2H-WS$_{2}$, $\mathrm{V_{S}}$-$\mathrm{N_{S}}$ associate, 2H polytype, at the measured lattice, charge +1, atom: W with 1 N at 1.94 Å and 4 S at 2.37 to 2.38 Å, 1.9 Å from the defect
functional: r2SCAN ΔSCF
remark: such values missed their lab check, which had only other elements
initial-state component of the tungsten 4f XPS chemical shift, referenced to the defect-free host: 0.73 eV

2H-WSe2 [P63/mmc], vacancy of Se next to interstitial H, 2H polytype, at the measured lattice, charge +1, atom: W with 1 H at 2.05 Å and 5 Se at 2.51 to 2.53 Å, 2.0 Å from the defect
functional: r2SCAN ΔSCF
remark: such values missed their lab check, which had only other elements
initial-state component of the tungsten 4f XPS chemical shift, referenced to the defect-free host: 0.63 eV

InGaZnO$_{4}$ [P2/m], $\mathrm{W_{In}}$-$\mathrm{Li_{Zn}}$ associate, Ga and Zn ordered in rows, charge +2, on the In site with 6 O at 2.15 to 2.21 Å, atom: W with 6 O at 1.84 to 2.06 Å, part of the defect
functional: r2SCAN ΔSCF
remark: such values missed their lab check, which had only other elements
W 4f initial-state CLS vs. W_Ga (q = +3): -0.54 eV